{"formula": "Sc2GaAlO6", "sg": "R-3", "xc": "SevenNet-0 (machine-learned potential)", "elastic tensor component C44 [GPa]": 68.56, "maximum zone-centre vibrational frequency of the computational cell [1/cm]": 668.4, "ν_VRH": 0.285, "longitudinal sound speed in the polycrystalline material [km s⁻¹]": 7.755, "polycrystalline shear wave velocity [km s⁻¹]": 4.252, "Debye temperature from elastic constants [K]": 643.8}
{"formula": "Ga2S2Te", "sg": "I41md", "xc": "DSH", "calculated largest gap near EF [eV]": 3.568, "calculated energy gap between occupied and unoccupied states [eV]": 3.568}
{"formula": "SrCuGe", "sg": "I41md", "case": "(1 1 0) facet, 7.6 Å thick", "xc": "vdW-DF3-opt1", "work function Φ [eV]": 3.56}
{"formula": "Ta8Au", "sg": "I4/mmm", "case": "(001) surface, 6.8 Å film", "xc": "r²SCAN", "⟨dNN⟩ [Å]": 2.764, "vertical distance between the film's topmost and bottommost nuclei [Å]": 5.338, "minimum atomic pair distance r_min [Å]": 2.717}
{"formula": "NbCr2Se6", "sg": "C2/m", "case": "2D form, 1 ML", "xc": "rVV10", "mean density of states in a window of roughly ±0.2 eV centred on EF [states/eV per atom]": 0.445, "spin polarization near the Fermi level [%]": 64.96, "largest local magnetic moment (spin contribution) [μ_B]": 2.555}
{"formula": "Fe2Co4CGe2", "case": "thin (101)-oriented layer, ~12 Å slab cut parallel to {111} of the cubic parent structure, with Pt occupying the outermost Co sites", "xc": "PBEsol", "net magnetization [Bohr magnetons per atom]": 0.24}
{"formula": "Nb4W5", "sg": "I4/mmm", "xc": "r²SCAN", "volume per atom [Å^3/atom]": 16.7}
{"formula": "GdIrIn", "sg": "P31m", "case": "Pd_Ir defect (next to 6 Gd and 3 In), on 1 of 9 sublattice sites", "xc": "PBEsol", "ΔE_sub [eV]": -0.50}
{"formula": "Rh2B", "sg": "Pnma", "case": "(0 1 0) facet, 3.8 Å thick", "xc": "WC", "remark": "doubtful: it includes the strain energy of another functional's geometry", "specific surface energy [J/m²]": 2.11}
{"formula": "Sc2C3N6", "sg": "C2/m", "xc": "PBEsol", "conduction-band effective mass [mₑ]": 0.81}
{"formula": "cotunnite-type CaF2", "case": "Er_Ca defect, on 1 of 8 sublattice sites", "xc": "PET-OMat-S (machine-learned potential)", "ΔE_sub [eV]": 2.34}
{"formula": "BaBi2O4", "sg": "R-3m", "xc": "SevenNet-0+D3(BJ) (machine-learned potential)", "elastic tensor component C44 [GPa]": 1.05, "ν_VRH": 0.441}